compound; symmetry; functional; remark; highest-frequency Γ mode without LO–TO splitting [cm^-1]
Mn3Ge4S3Se4; R3m; SevenNet-l3i5 (machine-learned potential); "not the ground state; without LO-TO splitting"; 248